Calculated properties

NiIn$_{2}$SnO$_{6}$ [R3, No. 146]; MS1; magnetic moment per atom: 0.20 μ_B/atom
Fe$_{5}$CoPd$_{3}$Pt [Pmm2, No. 25]; DFT (PBEsol); magnetic moment per atom: 1.71 μ_B/atom
Co4Ni3Ag [P2/m]; r2SCAN meta-GGA; magnetic moment per atom: 1.18 μ_B/atom
Au$_{5}$Co [Cmmm, No. 65], at the lattice parameters of Ir$_{5}$Co; DFT (PBEsol); magnetic moment per atom: 0.21 μ_B/atom